Calculated properties

With r²SCAN+rVV10, we obtain for PtSnSe3 (C2/m) an average Pt-site bond length (4 nearest neighbors) of 2.462 Å.
With DFT-r2SCAN, we obtain for Pt2GaS3 (Cm) an average Pt-site bond length (4 nearest neighbors) of 2.424 Å.
With r²SCAN+D3(BJ), we obtain for PtV2S2Se4 (C2/m) an average Pt-site bond length (4 nearest neighbors) of 2.380 Å.